First-principles data

HSE06 (partly with r2SCAN force constants) + T-matrix and Boltzmann transport predicts that a silver dopant on a silicon site in 4H-SiC (4H, Si(h) site, neutral charge state, 3 unpaired electrons, defect concentration 1×10²⁰ cm⁻³) (remark: the same calculation in r2SCAN missed its lab check; leaves out scattering by the defect's spin or reorientation; from a small supercell, whose images affect the defect strongly) has an average phonon-defect scattering rate at 2 THz due to the mass difference only of 0.72 ns⁻¹, an average phonon-defect scattering rate at 3 THz due to the mass difference only of 5.3 ns⁻¹, an average phonon-defect scattering rate at 4 THz due to the mass difference only of 33 ns⁻¹, an average phonon-defect scattering rate at 6 THz due to the mass difference only of 360 ns⁻¹, an average phonon-defect scattering rate at 8 THz due to the mass difference only of 85 ns⁻¹ and an average phonon-defect scattering rate at 12 THz due to the mass difference only of 64 ns⁻¹.